crystal & space group & case & method & result & expt. \\
\hline
GaCuRu & P4/nmm & - & HSE06 hybrid DFT & frequency of the lowest Γ-point optical mode (negative values denote imaginary frequencies) 75.55 cm⁻¹ & - \\
powellite (MoCaO$_{4}$) & - & +2% biaxial strain in the (001) plane & DFT (PBEsol) & static dielectric constant 13 & unstrained MoCaO4 (I41/a): static permittivity 9.5 (ceramic, microwave frequency, sintered with Y2O3-Li2O aid) \\
Zn3HgS3Te & Pmm2 & on the lattice of Cd3HgS3Te & r²SCAN+SOC & computed minimum direct energy gap 0.207 eV & - \\
Y2S2Se & Immm & - & r2SCAN meta-GGA & frequency of the lowest Γ-point optical mode (negative values denote imaginary frequencies) 65.13 cm⁻¹; isotropic average of the lattice thermal conductivity tensor at room temperature 8.391 W/m-K; directionally averaged lattice thermal conductivity at room temperature without isotope scattering 8.482 W/m-K & - \\
RhTi$_{2}$C & P6$_{3}$/mmc & - & DFT (PBEsol) & frequency of the lowest Γ-point optical mode (negative values denote imaginary frequencies) 60.87 cm⁻¹; phonon-limited in-plane resistivity ρ$_{ab}$ at room temperature 12.94 μΩ cm; e-ph resistivity at room temperature (I ∥ c) 28.97 μΩ cm; electron-phonon mass enhancement parameter λ 0.254; conduction-electron mean free path at room temperature 9.389 nm & - \\
Cd$_{6}$SeS$_{3}$Te$_{2}$ & C2 & - & HSE06 hybrid DFT & crystal density 5.253 g/cc; average distance from each atom to its closest neighbor 2.620 Å; unit-cell parameter a 6.170 Å; unit cell dimension b 18.35 Å; lattice constant c 6.169 Å; conventional-cell β 90.00 degrees & - \\
AuPdCa$_{2}$ & Fm$\bar{3}$m & -1% biaxial strain in the (110) plane & HSE06 hybrid DFT & computed electronic band gap 0.0 eV & - \\
beta-MnB & - & -1% biaxial strain in the (100) plane & DFT (PBEsol) & D(E) averaged from about 0.2 eV below to about 0.2 eV above E$_{F}$ 0.652 states/eV per atom; spin polarization ratio near the Fermi energy 32.80 %; largest single-site spin moment (m$_{max}$) 1.734 μ_B; E$_{strain}$ 2.958 meV atom⁻¹; average of the two in-plane principal stresses (tension taken as positive) -5.622 GPa & - \\
Zr$_{3}$HfC$_{4}$ & Pm$\bar{3}$m & - & DFT-LDA & D(E) averaged from about 0.4 eV below to about 0.4 eV above E$_{F}$ 0.156 states/eV per atom & - \\
MgCdZn2S4 & P-42m & - & r2SCAN meta-GGA & cell volume per atom 22 A^3/atom & - \\
Ca$_{4}$SbAs & P4/mmm & - & HSE06 hybrid DFT & cell volume per atom 31 A^3/atom & - \\
NbReMo2Se8 & Pmm2 & - & HSE06+D3(BJ) & E$_{form}$ -0.7 eV atom⁻¹ & - \\
BiSn$_{3}$In$_{2}$Au$_{4}$Sb$_{2}$ & I$\bar{4}$2m & - & DFT (PBEsol) & D(E) averaged from about 0.4 eV below to about 0.4 eV above E$_{F}$ 0.430 states/eV per atom; shear modulus (VRH average) 9.64 GPa; Young's modulus (Voigt–Reuss–Hill average) 27.75 GPa; maximum zone-centre vibrational frequency of the computational cell 140.6 cm⁻¹; energy relative to the composition-weighted average of Au$_{2}$InSn$_{2}$Sb and Au$_{2}$InBi$_{2}$Sb in their P$\bar{4}$m2 forms -1.483 meV atom⁻¹; ν$_{H}$ 0.440 & - \\
Ta2V4C3N3 & P3m1 & - & r2SCAN meta-GGA & crystal density 9.401 g/cc; average distance from each atom to its closest neighbor 2.094 Å; unit-cell parameter a 2.904 Å; lattice constant c 15.57 Å; mean distance d$_{avg}$ of the 6 nearest atoms from the V site 2.092 Å & - \\
MnTe & Cmc2$_{1}$ & +2.4% biaxial strain in the (100) plane, other dimensions held & DD-RSH-CAM & total magnetic moment per atom 0.0 μB/atom & - \\
Ti$_{3}$Se$_{3}$S$_{2}$Te & P1 & - & rVV10 & cell volume per atom 23 A^3/atom & - \\